With PBEsol on HSE06 geometries, we obtain for F on O's site next to a vacancy of O in monoclinic ZrO2 (P21/c) (charge 0, spin 1/2, on the O site with 4 Zr at a mean 2.21 Å and the O site with 3 Zr at a mean 2.09 Å, about C1 symmetry, nucleus: Zr with 6 O at 2.06 to 2.26 Å, 3.34 Å from the atom with the most spin) (remark: hardly checked against measurements for such a metal; the orbital term is left out, and may be large; the isotropic part lacks core polarization) a ⁹¹Zr anisotropic hyperfine coupling constant b (A∥ = a + 2b) of -3.53 MHz.